First-principles data

At the r²SCAN level, GaHPRb in P3m1 shows a hole mass (in the ab plane) of 0.75 m_e and a hole mass (along c) of 0.77 m_e.